Q: What does r²SCAN give for iodine-site selenium (Se_I) (6-fold site) in Cs2SnBrI3 (space group Immm) (1 in 15)?
A: The unit cell dimension a is 5.801 Å, the b lattice parameter is 5.982 Å, the c lattice constant is 19.39 Å, the mean dopant-site bond length (CN = 2) is 2.653 Å and the relative change in mean atomic volume is -3.700 %.

Task: estimate the GGA-PBEsol result for Ba2Sr4Te5S (space group P-1).
Answer: ε(0) 14

Q: What does r²SCAN give for Sr6TiMnSn2O14 (space group Amm2) (remark: doubtful: the cell and its end members may not have kept one structure)?
A: The ΔH_mix relative to Sr3MnSnO7 (I4mm) and Sr3TiSnO7 (I4mm) is -7.274 meV per atom.

Task: estimate the PET-OMat-S (machine-learned potential) result for HfVAu4 (space group P4/mmm).
Answer: V/N 18 Å3/atom

Q: What does MACE-MPA-0 (machine-learned potential) give for Zn substituting for Pt in La2Pt2Pd4B (space group I4/mmm) (1 in 8)?
A: The energy of substitution is 1.6 eV.

Q: What does r²SCAN give for the (010) face of Ti2GaSi3 (space group Amm2) (7.1 Å film)?
A: The surface energy is 2.2 J m⁻².

Q: What does GGA-PBEsol give for the (010) surface of KCl2 (space group C2/m) (6.5 Å film)?
A: The valence band maximum below the vacuum level is 5.4 eV.

Q: What does GGA-PBEsol give for tellurium-site germanium (Ge_Te) in wurtzite CdTe (space group P6_3mc) (1 in 18)?
A: The energy of substitution is 2.8 eV.

Task: estimate the r2SCAN+rVV10+SOC result for gallium-site lead (Pb_Ga) (next to 2 N) in Ga3NAs2 (space group C222_1) (1 in 12).
Answer: energy of substitution 2.2 eV

Q: What does PET-OMat-S+D3(BJ) (machine-learned potential) give for platinum-site copper (Cu_Pt) (next to 6 S) in a sheet of Pt3SeS5 (1 in 9)?
A: The energy of substitution is 2.0 eV.

Task: estimate the GGA-PBEsol result for the (110) face of Hf2MoIn (space group P4/mmm) (7.2 Å film).
Answer: surface energy 2.0 J m⁻²

Task: estimate the r2SCAN+D3(BJ) result for MgSc2Au (space group P4/mmm).
Answer: electronic DOS in a window of about ±0.4 eV centered on the Fermi energy 0.577 states/eV per atom

Task: estimate the HSE result for GaBP2 (space group P3m1).
Answer: calculated width of the largest electronic gap close to EF 0.968 eV and calculated energy separation between the highest filled and lowest empty states 0.968 eV

Task: estimate the r²SCAN result for silicon-site aluminum (Al_Si) (next to 4 Si, 7 Ti and 1 V) in Ti7VSi8 (space group Pmmm) (1 in 16).
Answer: electronic DOS in a window of about ±0.4 eV centered on the Fermi energy 0.582 states/eV per atom

Q: What does rSCAN give for Si3Ge2Sn (space group Cm)?
A: The reciprocal of the direction-averaged inverse hole effective mass is 0.145 m₀.

Q: What does MS-PBEl give for U2Pt2In (space group P4/mbm) (remark: not the ground state)?
A: The net spin moment is 0.7 Bohr magnetons per atom.